crystal, space group, case, theory, remark, F 1s core-level shift relative to the perfect crystal [eV], initial-state term of ΔEB(F 1s) (defective minus perfect crystal) [eV], final-state term of the F 1s CLS (referenced to the defect-free bulk) [eV]
CaF₂, "Fm-3m, no. 225", "vacancy-hydrogen pair (V_F–Hᵢ), charge 0, atom: F with 4 Ca at 2.35 to 2.36 Å, 2.7 Å from the defect", r²SCAN ΔSCF, "such values missed their lab check, which had only other elements; the H fills the vacancy", -0.04, 0.04, -0.08